| formula | space group | system | theory | result |
|---|---|---|---|---|
| hexagonal TaS | P6_3/mmc, hexagonal | - | PET-OMat-S (machine-learned potential) | highest Γ-point phonon frequency of the simulation cell 390.3 cm^-1 |
| tetragonal ordered In0.5Ga0.25Al0.25Sb | I-4, tetragonal | - | DFT-HSE06 | highest Γ-point phonon frequency of the simulation cell 311.9 cm^-1 |
| orthorhombic ordered Ta0.5Nb0.5As0.5Sb0.5 | Imm2, orthorhombic | - | PET-OMat-S (machine-learned potential) | highest Γ-point phonon frequency of the simulation cell 258.1 cm^-1 |
| monoclinic CuAcF6 | C2/m, monoclinic | at 2.5 GPa | DFT-r2SCAN | highest Γ-point phonon frequency of the simulation cell 593.0 cm^-1; maximum atom-resolved spin moment 1.230 μ_B |